Simulation summary

crystal & case & functional & remark & result \\
\hline
a-InGaO (In:Ga = 1:1) & O atom (bonded to 3 In and 1 Ga; 3.80 Å from the defect) at two interstitial H from a split H2 (charge 0; as one H on metal and a hydroxyl; the metals nearest to either H are In at 1.8 Å, Ga at 2.3 Å, In at 2.7 Å, In at 2.7 Å and In at 2.8 Å) & LAK on r2SCAN geometries & such values missed their lab check; a learned potential made the glass; the sign means little, as η is near 1 & NQCC C_Q for ¹⁷O -2.45 MHz \\
non-crystalline Ga$_2$O$_3$ & O atom (bonded to 3 Ga at 1.83 to 1.91 Å) (the highest in coupling of 5 such), undefected host, quenched structure no. 5 & DFT (r2SCAN) & such values missed their lab check; a learned potential made the glass & NQCC C_Q for ¹⁷O 6.40 MHz; η (EFG) 0.15 \\